| Formula | Space group | System | Method | Remark | Result |
|---|---|---|---|---|---|
| ZrSi2 | Cmcm | V_Si center | DFT (PBEsol) | the same calculation in r2SCAN missed its lab check on diffusion in compounds | effective energy of formation of the defect at 300 °C, stoichiometric crystal 1.26 eV |
| Al surface vacancy on CsCl-structured NiAl(111) with Al termination | - | without reconstruction, thermodynamically most stable termination | RPBE | not checked against measurements; this ideal face wouldn't be stable in equilibrium | effective formation energy E_f,eff at T = 300 °C, referenced to the stoichiometric bulk 0.28 eV |
| Os monovacancy on the Al termination of CsCl-type OsAl(100) | - | without reconstruction, thermodynamically most stable termination | DFT (PBEsol) | not checked against measurements | effective formation energy E_f,eff at T = 300 °C, referenced to the stoichiometric bulk 1.01 eV |
| Al4Ca | I4/mmm | Al–Ca vacancy pair | DFT (PBEsol) | the same calculation in r2SCAN missed its lab check on diffusion in compounds | effective energy of formation of the defect at 300 °C, stoichiometric crystal 0.99 eV |
| Y adatom on Al/Y-terminated D019 Al3Y(0001) | - | ideal bulk-truncated surface | DFT (r2SCAN) | not checked against measurements; may include the magnetism of the slab's underside; uses lower magnetic states in which it wasn't relaxed; this ideal face wouldn't be stable in equilibrium | effective formation energy E_f,eff at T = 300 °C, referenced to the stoichiometric bulk 0.38 eV |
| Al3Ni | Pnma | V_Ni center | DFT (PBEsol) | the same calculation in r2SCAN missed its lab check on diffusion in compounds | effective energy of formation of the defect at 300 °C, stoichiometric crystal 1.05 eV |
| CuAl2 | I4/mcm | Cu vacancy | RPBE | the same calculation in r2SCAN missed its lab check on diffusion in compounds | effective energy of formation of the defect at 300 °C, stoichiometric crystal 0.77 eV |
| Al vacancy on the Al/Sc-terminated (211) surface of L1_2 Al3Sc | - | without reconstruction, thermodynamically most stable termination | RPBE | not checked against measurements | effective formation energy E_f,eff at T = 300 °C, referenced to the stoichiometric bulk 0.66 eV |
| Ru2Si | Pnma | Si vacancy | DFT (PBEsol) | the same calculation in r2SCAN missed its lab check on diffusion in compounds; its lowest form is Ru vacancy plus Ru on Si's site | effective energy of formation of the defect at 300 °C, stoichiometric crystal 2.41 eV |
| Si vacancy on Ni/Si-terminated fluorite NiSi2(331) | - | without reconstruction, thermodynamically most stable termination | RPBE | not checked against measurements; which defect holds an off-stoichiometry is unsure; this ideal face wouldn't be stable in equilibrium | effective formation energy E_f,eff at T = 300 °C, referenced to the stoichiometric bulk 0.82 eV |
| TiSi2 | Fddd | interstitial Ti, with a the shortest axis and c the longest | DFT (r2SCAN) | not checked against measurements | effective energy of formation of the defect at 300 °C, stoichiometric crystal 3.80 eV |
| the Sc adatom on Sc/Si-terminated CrB-type ScSi(010) | - | ideal cut, lowest-energy termination | DFT (r2SCAN) | not checked against measurements; uses lower magnetic states in which it wasn't relaxed | effective formation energy E_f,eff at T = 300 °C, referenced to the stoichiometric bulk 2.74 eV |
| Al monovacancy on the Al termination of D022-type Al3Nb(101) | - | without reconstruction, thermodynamically most stable termination | DFT (PBEsol) | not checked against measurements; this ideal face wouldn't be stable in equilibrium | effective formation energy E_f,eff at T = 300 °C, referenced to the stoichiometric bulk -0.41 eV |
| Ti5Si3 | P63/mcm | titanium-on-silicon-site plus silicon monovacancy pair | RPBE | the same calculation in r2SCAN missed its lab check on diffusion in compounds | effective energy of formation of the defect at 300 °C, stoichiometric crystal 3.16 eV |
| silicon adatom on the silicon-terminated (10-11) face of C40-phase TaSi2 | - | surface atoms displaced to the lowest-energy structure found in the as-cut cell | DFT (PBEsol) | not checked against measurements | effective formation energy E_f,eff at T = 300 °C, referenced to the stoichiometric bulk 0.14 eV |
| RhAl | Pm-3m | rhodium-on-aluminum-site plus aluminum monovacancy pair | DFT (PBEsol) | the same calculation in r2SCAN missed its lab check on diffusion in compounds | effective energy of formation of the defect at 300 °C, stoichiometric crystal 3.41 eV |